Simulation summary

| Compound | Functional | Remark | Base-10 logarithm of the desorption rate constant in s⁻¹ at 200 °C | Base-10 logarithm of the desorption rate constant in s⁻¹ at 300 °C | Base-10 logarithm of the desorption rate constant in s⁻¹ at 400 °C |
|---|---|---|---|---|---|
| AlHCl2 adsorbed on Al-terminated γ-TiAl(110) | detailed balance with unit sticking on rev-vdW-DF2 | this method missed its lab check on binding energies | -3.0 | 0.5 | 2.9 |
| Si-terminated PtSi(011) slab (axes b < a < c) carrying adsorbed SiCl$_2$ | detailed balance with unit sticking on RPBE//rev-vdW-DF2 | the same calculation in rev-vdW-DF2 missed its lab check on binding energies | 3.2 | 5.6 | 7.2 |
| SiH$_2$I$_2$ adsorbed at the Ru/Si-terminated (110) face of CsCl-type RuSi | detailed balance with unit sticking on r2SCAN+rVV10//rev-vdW-DF2 | the same calculation in rev-vdW-DF2 missed its lab check on binding energies | -4.9 | -1.1 | 1.6 |
| AlHF$_2$* on W(110) | detailed balance with unit sticking on r2SCAN+rVV10//rev-vdW-DF2 | the same calculation in rev-vdW-DF2 missed its lab check on binding energies | -13.6 | -8.4 | -4.7 |
| Al bearing 3 N(CH$_3$)$_2$ ligands, adsorbed on the mixed Al–Rh-terminated (110) facet of RhAl | detailed balance with unit sticking on rev-vdW-DF2 | this method missed its lab check on binding energies | -9.1 | -4.2 | -0.8 |
| CH3NCH2 adsorbed on Mo/Si-terminated tetragonal MoSi2(110) | detailed balance with unit sticking on rev-vdW-DF2 | this method missed its lab check on binding energies | -4.0 | -0.1 | 2.6 |
| SiH$_3$CH$_3$* on Mo(110) | detailed balance with unit sticking on RPBE//rev-vdW-DF2 | the same calculation in rev-vdW-DF2 missed its lab check on binding energies; some starts fell apart, so it may be short-lived | 3.9 | 6.1 | 7.7 |
| Ru(EtCp)2 adsorbed on Ru(10-15) | detailed balance with unit sticking on r2SCAN+rVV10//rev-vdW-DF2 | the same calculation in rev-vdW-DF2 missed its lab check on binding energies | -22.9 | -15.9 | -11.0 |